Relaxed structures from a DFT study of In on Al's site near the interface of Al2O3 on As-terminated In0.5Ga0.5As(001)

They can include metastable forms and reference structures, such as a clean host or a free molecule. Learned potentials proposed many of the starting structures, and made any amorphous part.

A periodic cell (Al57As56Ga24H4In25O81, charge -2), relaxed in r2SCAN:
247
Lattice="11.849 0 0 0 11.7451 0 -0.5169 -0.4714 31.2563" pbc="T T T"
As 3.924 4.673 0.047
As 0.991 0.606 0.279
As 8.188 7.626 0.306
As 8.789 1.676 0.427
As 10.634 4.7 0.413
H 5.213 5.374 0.416
As 0.618 6.397 0.506
As 3.578 9.358 0.618
As 9.73 9.525 0.688
In 6.345 2.541 1.19
In 5.885 8.643 1.541
In 11.673 2.554 1.561
Ga 2.823 11.484 1.632
Ga 2.617 5.63 1.825
Ga 9.054 5.789 1.914
In 11.811 8.508 1.909
Ga 8.847 11.544 1.894
As 4.382 1.326 2.865
As 7.452 4.187 3.026
As 4.238 7.087 3.122
As 1.447 3.982 3.221
As 7.359 10.057 3.245
As 1.526 10.059 3.292
As 10.258 1.219 3.39
As 10.223 7.177 3.521
Ga 3.006 2.653 4.526
Ga 8.77 2.737 4.618
In 5.798 5.559 4.556
Ga 2.908 8.543 4.644
In 5.722 11.6 4.573
In -0.037 5.512 4.744
Ga 8.721 8.62 4.77
In -0.058 11.458 4.82
As 1.621 1.237 6.117
As 7.374 1.256 6.089
As 4.247 4.122 6.112
As 1.525 7.091 6.136
As 7.337 7.074 6.11
As 4.214 10.077 6.115
As 10.098 4.157 6.18
As 10.108 10.04 6.233
In -0.073 2.666 7.528
Ga 2.869 5.611 7.546
In 5.816 2.686 7.612
Ga 8.734 5.67 7.585
In -0.114 8.526 7.615
In 5.786 8.584 7.564
Ga 2.879 11.512 7.62
Ga 8.731 11.553 7.577
As 10.133 1.245 9.018
As 1.475 4.179 9.021
As 4.195 7.092 9.028
As 7.369 10.071 9.043
As 4.217 1.24 9.122
As 7.376 4.212 9.078
As 10.081 7.112 9.098
As 1.475 10.042 9.071
Ga 8.785 2.732 10.454
Ga 2.827 2.75 10.507
In -0.174 5.584 10.492
In 5.751 5.663 10.549
Ga 2.829 8.532 10.488
Ga 8.706 8.623 10.525
In -0.153 11.516 10.503
In 5.816 11.507 10.569
As 1.406 1.325 11.939
As 1.417 7.066 11.933
As 7.422 1.328 11.957
As 10.111 4.115 12.012
As 7.323 7.157 12.015
As 4.21 9.974 11.963
As 10.061 10.109 11.994
As 4.15 4.203 12.051
Ga 2.811 11.539 13.228
In -0.204 8.535 13.343
Ga 8.683 5.609 13.361
Ga 8.769 -0.068 13.458
In 5.841 2.767 13.466
Ga 2.706 5.639 13.488
In -0.138 2.711 13.57
In 5.757 8.586 13.601
As 1.343 10.181 14.626
As 4.229 1.139 14.705
As 10.069 7.006 14.781
As 7.47 10.206 14.893
As 7.359 4.287 15.001
As 3.994 7.091 14.982
As 10.134 1.302 15.144
As 1.428 4.136 15.132
Ga 8.879 8.584 16.242
Ga 2.712 8.889 16.155
Ga 2.918 2.422 16.297
In 5.641 11.421 16.385
Ga 8.706 2.862 16.509
In 5.598 5.595 16.528
In 11.547 5.667 16.475
In -0.159 11.329 16.455
As 6.589 7.969 16.998
As 0.726 7.9 17.44
As 2.045 0.472 17.747
H 8.399 0.299 17.822
As 7.284 1.328 17.819
As 4.543 3.486 17.758
As 10.629 9.373 17.875
As 3.728 10.346 17.876
As 9.957 4.496 18.25
H 1.139 7.686 18.883
Al 2.981 4.051 19.396
In 6.83 7.98 19.446
O 1.378 4.755 19.736
O 9.646 -0.163 19.753
O 6.859 5.762 19.827
O 0.021 2.012 19.878
Al -0.173 3.806 19.86
Al 8.62 5.74 20.01
Al 1.589 1.094 20.071
O 6.876 9.948 20.061
Al 7.449 1.855 20.247
O 8.948 7.473 20.334
O 4.553 0.486 20.375
O 2.725 2.531 20.434
Al 10.414 1.151 20.501
O 9.125 2.427 20.543
O 3.79 5.24 20.527
Al 8.337 10.82 20.535
Al 4.457 2.119 20.742
O 6.08 2.899 20.736
Al 5.679 11.034 20.806
Al 5.458 5.828 20.886
Al 2.105 5.936 21.023
O 7.195 0.33 21.132
O 5.339 7.573 21.082
O 1.136 -0.036 21.296
O 2.583 7.62 21.395
O 11.158 3.895 21.598
O 0.342 6.476 21.577
Al 9.833 8.297 21.637
O 8.742 5.031 21.666
O -0.336 8.991 21.826
O 9.082 9.931 21.875
Al 4.098 8.412 22.02
Al 9.307 3.389 22.058
O 4.727 10.143 22.068
O 10.517 0.866 22.27
O 6.2 5.226 22.435
Al 1.043 7.95 22.365
Al 0.597 10.497 22.381
O 4.324 2.826 22.454
Al 6.13 3.429 22.488
O 1.963 4.899 22.511
Al 0.144 5.085 22.619
O 7.758 2.66 22.698
Al 2.716 3.4 22.929
Al 7.877 5.985 22.953
O 9.237 7.268 22.999
O 1.898 9.501 23.026
Al 11.403 1.966 23.333
O 1.231 2.575 23.347
Al 9.645 10.877 23.27
Al 4.735 11.083 23.635
O 10.075 3.096 23.703
O 4.052 7.805 23.727
O 5.829 0.861 23.764
O 11.336 10.789 23.824
O 8.437 0.147 24.054
Al 7.405 1.593 24.076
O 1.183 7.402 24.059
O 3.492 0.633 24.165
O 7.037 7.185 24.202
O 6.051 3.235 24.326
O 11.381 5.279 24.296
O 8.253 4.948 24.437
O 6.09 10.15 24.419
Al 4.61 2.03 24.546
O 8.978 9.557 24.537
Al 8.732 7.83 24.621
Al 2.53 8.662 24.565
O 3.227 3.417 24.689
Al 5.353 7.259 24.783
Al 9.914 4.384 24.929
O 3.71 10.064 24.864
O -0.045 1.452 24.981
Al 7.662 10.585 25.032
Al 6.644 4.653 25.19
Al 1.45 2.466 25.251
O 5.104 5.56 25.328
Al 0.76 6.194 25.287
Al -0.199 -0.214 25.402
Al 2.963 -0.206 25.704
O 7.762 1.702 25.915
Al 3.566 4.741 25.885
O 2.413 6.001 25.9
O 1.299 10.835 25.937
O 9.471 7.093 25.971
Al 5.269 9.934 26.03
O 0.883 3.78 26.225
O 2.406 1.401 26.302
O 5.288 8.174 26.297
O 2.171 8.537 26.317
O 4.896 2.1 26.352
O 10.255 0.142 26.475
O 9.787 3.522 26.459
Al 9.423 1.742 26.645
O 7.049 10.325 26.649
O 6.795 4.117 26.829
O 0.219 6.838 26.83
O 4.372 11.222 26.88
Al 6.487 2.366 27.003
Al 10.526 7.645 27.236
O 11.08 9.349 27.248
Al 1.077 9.655 27.355
O 3.339 3.966 27.495
Al 2.055 7.074 27.469
Al 3.384 2.149 27.588
Al 1.058 3.782 27.968
Al 5.162 7.7 28.03
Al 10.554 10.912 27.993
O 3.764 6.641 28.177
Al 7.618 10.106 28.323
O 9.274 2.024 28.388
Al 9.634 3.782 28.352
Al 6.7 4.936 28.397
O 6.544 6.673 28.416
O 8.336 8.553 28.439
O 0.395 11.227 28.363
O 1.733 2.214 28.621
O 1.565 5.484 28.631
Al 4.682 -0.41 28.66
O 6.786 2.155 28.715
O 11.299 4.196 28.674
O 1.705 8.539 28.661
O 4.662 9.248 28.734
O 8.981 11.196 28.694
O 8.418 5.007 28.783
O 10.305 6.85 28.826
O 4.34 1.429 28.894
Al 3.527 5.07 29.025
Al 8.399 6.935 29.127
O 6.468 11.276 29.056
O 5.288 4.268 29.16
O 2.908 11.098 29.159
Al 7.949 0.872 29.347
Al 1.485 0.527 29.379
Al -0.148 5.817 29.374
Al 3.027 9.338 29.575
Al 5.353 2.566 29.861
H 9.565 9.374 30.516

A periodic cell (Al57As56Ga24H4In25O81, charge -1, net moment 1 μB), relaxed in r2SCAN:
247
Lattice="11.849 0 0 0 11.7451 0 -0.5169 -0.4714 31.2563" pbc="T T T"
As 7.988 2.187 0.122
As 4.174 4.747 0.182
As 0.903 0.737 0.253
As 10.625 4.824 0.321
As 0.642 6.506 0.321
As 8.111 7.808 0.254
H 5.265 5.782 0.411
As 9.631 9.744 0.619
As 3.458 9.372 0.68
In 11.784 2.785 1.547
In 5.75 2.939 1.602
In 5.787 8.747 1.582
Ga 2.633 11.483 1.638
Ga 8.543 0.046 1.691
Ga 2.578 5.748 1.801
Ga 9.027 5.922 1.818
In 11.738 8.56 1.808
As 4.134 1.311 2.983
As 10.082 1.396 3.097
As 7.395 4.399 3.079
As 4.17 7.168 3.155
As 7.288 10.192 3.192
As 1.432 4.134 3.253
As 1.374 10.101 3.295
As 10.155 7.281 3.464
Ga 2.857 2.717 4.63
Ga 8.684 2.816 4.566
In 5.662 11.65 4.622
In 11.569 11.589 4.646
In 11.721 5.63 4.746
In 5.71 5.683 4.652
Ga 2.806 8.611 4.656
Ga 8.669 8.718 4.741
As 1.442 1.253 6.083
As 7.339 1.323 6.074
As 4.19 4.156 6.144
As 10.046 4.189 6.14
As 7.311 7.165 6.129
As 4.14 10.113 6.12
As 1.47 7.141 6.156
As 10.055 10.128 6.193
In 5.776 2.718 7.643
In 11.696 2.715 7.57
Ga 2.813 5.643 7.581
Ga 8.694 5.685 7.597
In 5.733 8.635 7.6
In 11.683 8.601 7.615
Ga 2.768 11.537 7.606
Ga 8.681 11.594 7.588
As 10.098 1.246 9.043
As 1.442 4.189 9.042
As 4.173 7.098 9.042
As 4.166 1.229 9.092
As 7.364 4.203 9.103
As 10.074 7.123 9.084
As 1.435 10.057 9.101
As 7.353 10.089 9.052
Ga 2.801 2.729 10.523
Ga 8.758 2.694 10.52
In 11.669 5.608 10.537
Ga 2.818 8.532 10.522
Ga 8.695 8.609 10.541
In 5.733 5.654 10.572
In 5.774 11.5 10.575
In 11.658 11.519 10.563
As 7.421 1.221 12.006
As 1.424 1.284 11.977
As 10.119 4.092 12.018
As 1.458 7.046 11.981
As 7.333 7.126 12.02
As 4.227 9.943 11.991
As 10.061 10.049 12.036
As 4.175 4.14 12.052
Ga 2.839 11.492 13.291
Ga 8.693 5.57 13.388
In -0.16 8.515 13.408
In 5.845 2.674 13.492
Ga 2.771 5.58 13.521
In -0.139 2.67 13.594
In 5.786 8.537 13.63
Ga 8.741 11.531 13.572
As 1.417 10.125 14.706
As 4.238 1.09 14.788
As 10.101 6.958 14.79
As 7.399 4.175 14.975
As 4.091 7.034 15.032
As 10.137 1.212 15.126
As 1.462 4.113 15.105
As 7.43 10.039 15.075
Ga 2.728 8.743 16.234
Ga 8.933 8.469 16.345
Ga 2.9 2.425 16.352
Ga 8.788 2.795 16.546
In 5.676 5.496 16.501
In 11.551 5.561 16.478
In -0.124 11.309 16.5
In 5.652 11.413 16.507
As 0.735 7.793 17.46
As 2.013 0.562 17.748
As 7.435 6.988 17.728
As 4.548 3.465 17.802
H 8.423 0.244 17.858
As 7.322 1.288 17.87
As 10.701 9.34 17.907
As 3.833 10.11 17.943
As 10.023 4.34 18.197
H 1.159 7.593 18.898
In 5.686 8.429 18.995
Al 3.042 4.11 19.474
O 1.41 4.75 19.81
Al 8.636 5.971 19.771
O 9.658 11.439 19.766
O 0.077 1.943 19.872
Al -0.129 3.74 19.883
O 6.786 9.935 19.99
Al 1.659 1.097 20.095
O 9.689 7.284 20.125
O 4.632 0.516 20.289
Al 7.501 1.781 20.329
Al 10.471 1.026 20.46
O 9.193 2.279 20.515
O 2.778 2.571 20.547
O 3.859 5.329 20.545
Al 8.321 10.672 20.518
Al 4.527 2.129 20.729
O 7.106 6.353 20.707
O 6.151 2.885 20.771
Al 5.687 11.046 20.846
Al 2.088 5.958 21.081
Al 5.408 6.108 21.13
O 4.98 7.794 21.095
O 7.244 0.238 21.205
O 1.295 -0.093 21.297
O 8.842 4.813 21.336
O 2.393 7.661 21.399
Al 9.934 8.151 21.542
O 11.25 3.768 21.63
O 0.343 6.306 21.828
O 9.071 9.739 21.827
O -0.311 8.944 21.871
Al 9.408 3.3 21.988
Al 3.77 8.612 22.104
O 4.63 10.267 22.096
O 10.715 0.836 22.194
Al 0.625 10.462 22.341
Al 7.914 5.867 22.369
O 4.406 2.74 22.518
Al 6.195 3.382 22.538
Al 0.949 7.848 22.491
O 2.225 4.999 22.585
O 6.134 5.188 22.611
O 7.819 2.566 22.666
Al 0.363 4.806 22.78
O 9.052 7.199 22.84
Al 2.809 3.417 22.895
O 1.978 9.48 23.008
Al -0.357 1.989 23.216
O 1.145 2.956 23.318
Al 9.631 10.418 23.345
O 10.119 3.017 23.716
Al 4.728 11.107 23.665
O 5.903 0.822 23.799
O 3.914 7.858 23.786
O 11.32 10.619 23.819
Al 7.583 1.363 23.934
O 8.483 -0.154 24.01
O 3.517 0.666 24.201
O 8.354 5.044 24.152
O 1.009 7.573 24.265
O 6.092 3.302 24.38
O -0.381 5.219 24.399
O 6.024 10.036 24.4
Al 4.678 2.053 24.491
O 8.903 9.222 24.548
O 6.892 6.97 24.622
Al 8.662 7.436 24.578
O 0.291 1.284 24.711
O 3.194 3.346 24.7
Al 2.459 8.729 24.65
Al 9.897 4.412 24.832
Al 6.613 5.027 24.861
Al 5.165 7.289 24.883
O 3.689 10.101 24.916
Al 7.628 10.329 24.964
Al -0.113 -0.269 25.293
Al 1.553 2.437 25.266
O 4.878 5.581 25.259
Al 0.592 6.316 25.456
Al 2.984 -0.186 25.746
O 7.945 1.739 25.689
Al 3.459 4.725 25.851
O 9.677 6.955 25.908
O 1.339 10.762 25.934
O 2.253 5.948 26.007
Al 5.237 9.935 26.042
O 4.956 2.071 26.289
O 0.896 3.587 26.349
O 10.438 0.266 26.412
O 2.447 1.363 26.405
O 9.79 3.603 26.412
O 5.139 8.209 26.398
O 2.195 8.489 26.409
Al 9.52 1.822 26.542
Al 6.598 2.612 26.506
O 6.839 4.386 26.561
O 7.052 10.254 26.603
O 4.384 11.202 26.946
O 0.19 6.809 27.192
O 11.103 9.402 27.25
Al 10.3 7.786 27.339
Al 1.105 9.624 27.394
O 3.477 3.926 27.467
Al 3.554 2.117 27.571
Al 2.134 7.052 27.555
Al 10.678 11.026 27.928
Al 1.093 3.679 28.06
Al 5.154 7.737 28.112
O 6.942 2.18 28.208
Al 6.742 5.015 28.194
O 8.551 8.511 28.193
Al 7.744 10.08 28.213
O 9.416 2.034 28.326
Al 9.669 3.833 28.267
O 3.82 6.607 28.285
O 6.586 6.753 28.429
O 0.51 11.225 28.39
O 11.325 4.243 28.642
O 9.068 11.224 28.599
Al 4.78 -0.428 28.696
O 1.888 2.211 28.746
O 8.417 5.018 28.719
O 1.716 5.342 28.707
O 1.765 8.555 28.739
O 4.522 1.434 28.926
O 10.23 6.874 28.9
O 4.707 9.267 28.879
Al 3.62 4.952 28.979
Al -0.077 5.948 29.029
O 6.599 11.25 28.975
Al 7.999 0.934 29.056
O 5.457 4.228 29.117
Al 8.398 6.933 29.123
O 3.015 11.154 29.289
Al 1.578 0.542 29.413
Al 5.786 2.497 29.552
Al 3.054 9.389 29.656
H 9.518 9.487 30.437

A periodic cell (Al57As56Ga24H4In25O81, charge -1, net moment 1 μB), relaxed in r2SCAN:
247
Lattice="11.849 0 0 0 11.7451 0 -0.5169 -0.4714 31.2563" pbc="T T T"
As 0.936 0.739 0.246
As 7.956 2.136 0.204
As 4.15 4.725 0.193
As 8.123 7.742 0.275
As 10.64 4.816 0.395
H 5.252 5.751 0.41
As 0.66 6.487 0.486
As 3.483 9.356 0.642
As 9.613 9.703 0.645
In 11.806 2.754 1.575
In 5.805 8.718 1.564
Ga 2.66 11.463 1.617
Ga 8.533 0.016 1.722
In 5.737 2.936 1.653
Ga 2.626 5.708 1.89
Ga 9.013 5.918 1.864
In 11.704 8.591 1.883
As 4.133 1.292 3.004
As 10.089 1.373 3.111
As 7.395 4.394 3.113
As 4.197 7.173 3.18
As 7.279 10.167 3.207
As 1.439 4.101 3.297
As 1.406 10.11 3.305
As 10.155 7.261 3.513
Ga 8.696 2.806 4.581
In 5.673 11.642 4.64
Ga 2.87 2.695 4.667
In 5.726 5.691 4.689
Ga 2.821 8.614 4.676
In 11.593 11.59 4.665
In 11.737 5.619 4.782
Ga 8.671 8.72 4.765
As 1.45 1.25 6.113
As 7.347 1.322 6.085
As 4.149 10.116 6.139
As 4.199 4.157 6.16
As 10.05 4.186 6.158
As 1.483 7.146 6.171
As 7.322 7.176 6.155
As 10.068 10.133 6.202
In 11.705 2.724 7.59
Ga 2.826 5.65 7.596
Ga 8.705 5.696 7.612
In 5.745 8.646 7.622
In 11.693 8.608 7.628
Ga 2.78 11.54 7.628
Ga 8.695 11.601 7.598
In 5.789 2.723 7.657
As 4.174 1.241 9.103
As 10.103 1.258 9.051
As 1.449 4.204 9.053
As 7.368 4.224 9.107
As 4.186 7.107 9.051
As 10.084 7.135 9.095
As 1.442 10.066 9.111
As 7.365 10.105 9.063
Ga 2.809 2.746 10.533
Ga 8.765 2.724 10.513
Ga 2.835 8.548 10.524
In -0.167 5.628 10.551
In 5.74 5.667 10.589
Ga 8.708 8.629 10.551
In 5.785 11.517 10.586
In 11.669 11.538 10.568
As 1.428 1.306 11.982
As 7.419 1.271 11.99
As 10.126 4.11 12.017
As 1.482 7.068 11.976
As 7.341 7.148 12.023
As 4.233 9.962 11.996
As 10.07 10.079 12.038
As 4.173 4.159 12.064
Ga 2.844 11.516 13.295
Ga 8.703 5.594 13.386
In -0.122 8.554 13.388
Ga 8.746 -0.147 13.54
In 5.841 2.696 13.505
Ga 2.777 5.609 13.538
In -0.132 2.697 13.6
In 5.793 8.557 13.635
As 10.141 6.995 14.744
As 1.429 10.16 14.721
As 4.226 1.117 14.799
As 7.393 4.208 14.969
As 4.11 7.045 15.044
As 7.432 10.124 15.012
As 10.143 1.245 15.13
As 1.449 4.148 15.117
Ga 8.971 8.577 16.216
Ga 2.751 8.763 16.226
Ga 2.896 2.469 16.362
Ga 8.772 2.832 16.53
In 11.528 5.601 16.486
In -0.107 11.356 16.519
In 5.644 11.429 16.503
In 5.733 5.553 16.562
As 0.743 7.826 17.447
As 7.58 7.113 17.568
H 8.412 0.268 17.827
As 2.006 0.615 17.782
As 7.315 1.314 17.847
As 4.543 3.488 17.809
As 10.698 9.364 17.871
As 3.869 10.085 17.961
As 9.964 4.395 18.201
H 1.159 7.629 18.89
In 5.793 8.384 18.897
Al 2.977 4.056 19.455
O 9.622 -0.267 19.741
Al -0.189 3.749 19.839
O 1.355 4.726 19.754
O 6.711 5.651 19.838
Al 8.438 5.945 19.789
O 0.013 1.954 19.973
O 6.786 9.923 19.954
Al 1.6 1.096 20.136
O 4.551 0.472 20.347
Al 7.473 1.791 20.304
O 9.234 7.404 20.303
Al 10.401 1.039 20.497
O 9.162 2.338 20.531
Al 8.305 10.665 20.484
O 2.72 2.558 20.616
O 3.752 5.244 20.584
Al 4.49 2.098 20.747
O 6.101 2.846 20.744
Al 5.679 11.024 20.806
Al 5.418 5.911 20.898
O 5.187 7.645 21.006
Al 2.066 5.92 21.058
O 7.22 0.24 21.151
O 1.215 -0.079 21.333
O 2.522 7.606 21.431
O 8.697 5.008 21.494
O 11.136 3.905 21.562
O 0.323 6.459 21.649
Al 9.882 8.23 21.633
O -0.314 8.987 21.89
O 9.07 9.846 21.861
Al 9.323 3.425 21.957
Al 4.01 8.451 22.034
O 4.709 10.16 22.078
O 10.536 0.706 22.267
Al 1.024 7.917 22.433
Al 0.644 10.468 22.408
O 4.378 2.769 22.497
Al 6.17 3.458 22.463
O 1.935 4.831 22.517
O 6.198 5.269 22.469
O 7.782 2.639 22.629
Al 0.133 5.034 22.624
Al 2.683 3.285 22.772
Al 7.951 5.92 22.815
O 9.196 7.228 23.007
O 1.946 9.47 23.058
Al 9.705 10.814 23.203
Al 11.397 1.864 23.311
O 1.224 2.459 23.303
O 10.098 3.029 23.629
Al 4.768 11.075 23.635
O 4.042 7.813 23.743
O 5.881 0.843 23.757
O 11.377 10.737 23.858
O 8.48 0.047 24.011
Al 7.498 1.517 23.96
O 1.168 7.404 24.146
O 3.527 0.613 24.155
O 6.085 3.292 24.312
O 8.339 4.899 24.305
O 11.418 5.221 24.323
Al 4.636 2.056 24.425
O 7.026 6.988 24.401
O 6.109 10.097 24.408
O 9.004 9.446 24.548
O 3.174 3.366 24.626
Al 2.546 8.653 24.598
Al 8.741 7.717 24.656
Al 5.307 7.252 24.82
Al 9.935 4.318 24.855
O 3.741 10.055 24.892
O -0.059 1.44 25.006
Al 6.659 4.854 25.016
Al 7.705 10.498 24.984
Al 1.494 2.438 25.211
O 5.013 5.558 25.293
Al 0.759 6.156 25.342
Al -0.163 -0.246 25.407
Al 2.999 -0.214 25.697
O 7.901 1.746 25.756
Al 3.543 4.678 25.816
O 2.414 5.96 25.965
O 9.545 7.021 26.001
Al 5.299 9.929 26.023
O 1.336 10.805 25.957
O 2.428 1.371 26.313
O 4.924 2.081 26.258
O 0.95 3.724 26.25
O 5.275 8.175 26.343
O 9.854 3.512 26.422
O 2.22 8.504 26.358
O 10.295 0.088 26.494
Al 9.52 1.726 26.567
O 7.098 10.313 26.625
Al 6.561 2.484 26.665
O 6.835 4.246 26.674
O 4.402 11.203 26.906
O 0.266 6.768 26.951
Al 10.557 7.62 27.271
O 11.131 9.314 27.292
Al 1.122 9.62 27.367
Al 3.5 2.102 27.536
O 3.462 3.918 27.465
Al 2.125 7.042 27.494
Al 1.102 3.709 27.984
Al 10.612 10.891 28.008
Al 5.19 7.691 28.065
O 9.372 1.995 28.344
O 6.893 2.119 28.344
Al 9.683 3.774 28.263
Al 6.755 4.936 28.289
O 3.82 6.596 28.267
Al 7.681 10.085 28.286
O 6.584 6.667 28.43
O 8.404 8.536 28.413
O 0.454 11.194 28.396
O 1.839 2.19 28.65
O 11.339 4.169 28.669
O 8.456 4.976 28.741
O 1.674 5.354 28.714
O 1.758 8.512 28.692
O 9.037 11.185 28.738
Al 4.744 11.301 28.665
O 4.702 9.232 28.806
O 4.451 1.416 28.908
O 10.325 6.826 28.868
Al 3.612 4.954 28.975
O 6.537 11.258 29.02
Al 8.429 6.916 29.106
Al 7.986 0.898 29.153
O 5.427 4.182 29.172
O 2.974 11.106 29.218
Al -0.09 5.797 29.32
Al 1.545 0.521 29.367
Al 5.691 2.443 29.644
Al 3.057 9.338 29.601
H 9.524 9.42 30.471

A periodic cell (Al57As56Ga24H4In25O81), relaxed in r2SCAN:
247
Lattice="11.849 0 0 0 11.7451 0 -0.5169 -0.4714 31.2563" pbc="T T T"
As 7.997 2.179 0.141
As 4.177 4.742 0.19
As 0.899 0.726 0.255
As 10.627 4.819 0.324
As 0.644 6.5 0.329
As 8.114 7.803 0.256
H 5.269 5.776 0.421
As 9.633 9.739 0.619
As 3.461 9.364 0.682
In 11.787 2.779 1.544
In 5.753 2.933 1.609
In 5.793 8.743 1.576
Ga 2.635 11.476 1.635
Ga 8.548 0.039 1.696
Ga 2.581 5.744 1.808
Ga 9.03 5.918 1.819
In 11.74 8.559 1.805
As 4.135 1.305 2.982
As 10.088 1.392 3.098
As 7.399 4.395 3.08
As 4.176 7.166 3.152
As 7.291 10.184 3.193
As 1.433 4.126 3.253
As 1.377 10.095 3.293
As 10.158 7.279 3.463
Ga 2.861 2.711 4.627
Ga 8.689 2.812 4.561
In 5.714 5.681 4.647
Ga 2.809 8.607 4.649
In 5.666 11.646 4.615
In 11.575 11.584 4.641
In 11.723 5.626 4.737
Ga 8.672 8.714 4.737
As 1.449 1.243 6.081
As 7.344 1.318 6.068
As 4.195 4.152 6.14
As 10.05 4.187 6.135
As 1.474 7.135 6.149
As 7.316 7.16 6.127
As 4.143 10.11 6.113
As 10.061 10.124 6.189
In 5.784 2.715 7.631
In 11.701 2.71 7.552
Ga 2.818 5.637 7.567
Ga 8.699 5.681 7.587
In 5.734 8.633 7.585
In 11.688 8.594 7.601
Ga 2.777 11.53 7.6
Ga 8.687 11.591 7.576
As 10.104 1.245 9.034
As 1.446 4.182 9.028
As 4.176 7.094 9.031
As 7.356 10.085 9.039
As 4.177 1.227 9.086
As 7.373 4.196 9.099
As 10.08 7.119 9.077
As 1.443 10.043 9.095
Ga 2.808 2.728 10.501
Ga 8.77 2.692 10.509
In 11.672 5.595 10.516
In 5.743 5.657 10.548
Ga 2.818 8.514 10.512
Ga 8.695 8.606 10.517
In 11.669 11.515 10.535
In 5.79 11.502 10.56
As 7.441 1.219 12.005
As 1.429 1.285 11.955
As 10.128 4.089 12.019
As 4.179 4.15 12.032
As 1.457 7.019 11.981
As 7.345 7.119 12.01
As 4.238 9.934 11.968
As 10.062 10.051 12.009
Ga 2.846 11.486 13.24
In 5.867 2.708 13.45
Ga 8.7 5.567 13.381
In -0.195 8.485 13.362
Ga 2.768 5.552 13.522
In -0.126 2.663 13.579
In 5.795 8.534 13.599
Ga 8.777 11.534 13.559
As 1.393 10.115 14.624
As 4.27 1.089 14.719
As 10.103 6.944 14.807
As 7.415 4.173 14.978
As 4.097 7.034 15.011
As 7.466 10.021 15.044
As 10.171 1.214 15.147
As 1.484 4.051 15.135
Ga 2.677 8.73 16.135
Ga 2.977 2.344 16.349
In 5.767 -0.241 16.41
Ga 8.942 8.474 16.354
In 5.647 5.469 16.472
In 11.575 5.537 16.47
In -0.107 11.241 16.46
Ga 8.807 2.804 16.557
As 0.749 7.784 17.445
As 7.354 7.017 17.721
As 3.85 10.205 17.729
As 2.122 0.363 17.805
As 4.56 3.449 17.805
H 8.451 0.261 17.883
As 7.353 1.307 17.9
As 10.717 9.325 17.924
As 10.011 4.371 18.197
H 1.228 7.608 18.87
In 5.677 8.457 19.085
Al 3.039 4.113 19.459
O 0.106 1.925 19.811
O 1.406 4.75 19.794
Al 8.607 6.003 19.793
O 9.669 11.437 19.768
Al -0.125 3.732 19.868
O 6.776 9.963 20.009
Al 1.683 1.069 20.107
O 9.663 7.319 20.121
O 4.631 0.51 20.287
Al 10.489 1.03 20.448
Al 7.511 1.807 20.386
O 9.214 2.289 20.509
O 2.779 2.55 20.465
O 3.848 5.343 20.523
Al 8.33 10.687 20.53
Al 4.513 2.127 20.724
O 7.085 6.414 20.726
O 6.13 2.891 20.764
Al 5.696 11.076 20.891
Al 2.073 5.96 21.07
Al 5.384 6.124 21.132
O 4.93 7.82 21.064
O 7.257 0.248 21.226
O 1.316 -0.104 21.314
O 8.811 4.833 21.33
O 2.374 7.662 21.392
O 11.249 3.769 21.608
Al 9.928 8.157 21.555
O 0.329 6.302 21.821
O 9.067 9.747 21.838
O -0.315 8.945 21.883
Al 9.411 3.324 21.977
Al 3.729 8.635 22.119
O 4.628 10.275 22.109
O 10.75 0.841 22.176
Al 7.892 5.879 22.395
Al 0.626 10.46 22.356
O 4.371 2.751 22.499
Al 6.168 3.393 22.529
Al 0.938 7.838 22.496
O 7.805 2.569 22.628
O 2.222 5.012 22.578
O 6.105 5.196 22.587
Al 0.356 4.803 22.777
Al 2.808 3.449 22.95
O 9.053 7.202 22.85
O 1.99 9.472 23.005
Al -0.356 1.991 23.223
O 1.139 2.973 23.322
Al 9.629 10.425 23.356
O 10.113 3.023 23.699
Al 4.725 11.111 23.682
O 5.898 0.834 23.781
O 3.917 7.852 23.78
O 11.321 10.626 23.824
Al 7.577 1.383 23.928
O 8.485 -0.135 24.008
O 8.338 5.021 24.144
O 3.52 0.667 24.218
O 1.01 7.568 24.266
O 6.08 3.306 24.358
O -0.388 5.218 24.396
O 6.029 10.056 24.412
Al 4.681 2.051 24.509
O 6.894 6.962 24.601
Al 8.658 7.457 24.586
O 8.899 9.239 24.556
O 0.291 1.289 24.718
O 3.196 3.349 24.725
Al 2.46 8.722 24.662
Al 9.89 4.411 24.834
Al 6.613 5.012 24.883
Al 5.167 7.283 24.883
O 3.689 10.095 24.922
Al 7.632 10.355 24.978
Al -0.111 -0.267 25.304
Al 1.55 2.434 25.293
O 4.883 5.577 25.27
Al 0.592 6.309 25.461
O 7.938 1.744 25.689
Al 2.986 -0.192 25.762
Al 3.465 4.729 25.879
O 9.667 6.953 25.908
O 1.34 10.757 25.934
O 2.255 5.947 26.01
Al 5.243 9.933 26.054
O 4.961 2.07 26.3
O 10.433 0.262 26.416
O 2.449 1.359 26.419
O 0.895 3.591 26.364
O 9.789 3.597 26.411
O 5.149 8.204 26.395
O 2.196 8.484 26.416
Al 6.602 2.593 26.547
Al 9.515 1.817 26.551
O 6.837 4.367 26.573
O 7.056 10.259 26.614
O 4.388 11.201 26.953
O 0.185 6.806 27.19
O 11.101 9.398 27.25
Al 10.299 7.781 27.343
Al 1.103 9.619 27.4
O 3.478 3.922 27.485
Al 3.55 2.113 27.593
Al 2.129 7.046 27.564
Al 10.677 11.021 27.935
Al 1.093 3.679 28.076
Al 5.155 7.73 28.112
O 6.943 2.166 28.236
Al 6.742 5.008 28.206
O 8.55 8.505 28.194
Al 7.745 10.074 28.226
O 9.416 2.03 28.331
Al 9.671 3.828 28.275
O 3.821 6.6 28.284
O 6.586 6.746 28.428
O 0.511 11.222 28.388
O 9.07 11.219 28.61
O 11.325 4.24 28.651
O 8.418 5.013 28.721
O 1.715 5.345 28.714
O 1.761 8.547 28.744
Al 4.782 11.31 28.707
O 1.889 2.208 28.756
O 4.524 1.427 28.94
O 10.23 6.87 28.904
O 4.705 9.261 28.876
Al 3.622 4.952 28.995
Al -0.079 5.945 29.044
O 6.6 11.24 28.991
Al 8.004 0.924 29.081
O 5.46 4.221 29.128
Al 8.399 6.93 29.128
O 3.014 11.146 29.29
Al 1.576 0.535 29.42
Al 5.784 2.491 29.579
Al 3.053 9.381 29.659
H 9.518 9.483 30.437
